DFT results

[r²SCAN+U] cubic Sr4Ti3NbO12 (strontium titanium niobium oxide) (space group Im-3m): net magnetization = 0.00 μ_B/atom
[r2SCAN meta-GGA] monoclinic Pu2Br2F3 (space group C2/m): net magnetization = 0.00 μ_B/atom
[r2SCAN meta-GGA] cubic PbPaF6 (lead protactinium fluoride) (space group Fm-3m): net magnetization = 0.12 μ_B/atom
[r2SCAN meta-GGA] rhombohedral Ca2AgRh3O8 (calcium silver rhodium oxide) (space group R3m): net magnetization = 0.00 μ_B/atom